Simulation summary

With r²SCAN, we obtain for an O atom (bonded to 2 In and 1 Zn; to 2 In, 1 Ga and 1 Zn without the defect; 1.54 Å from the defect) at interstitial H (charge -1; as a hydroxyl; nearest metals Ga at 2.4 Å, Ga at 2.4 Å, Zn at 2.5 Å, In at 3.1 Å and In at 3.2 Å) in a-InGaZnO<sub>4</sub> cooled at a rate of 3 × 10¹² K/s (remark: not checked against measurements; a learned potential made the glass; metals trap two of the electrons, and in HSE06 such forms are almost never as stable as charge +1; includes a lasting rearrangement of the glass; without the cell's charged background, about 0.2 eV higher per unit of positive charge; with the core hole its sign may differ) an initial-state O 1s binding-energy shift (relative to its element's mean in the defect-free film) of -0.42 eV and an initial-state O 1s binding-energy shift (relative to the same atom without the defect) of -0.46 eV.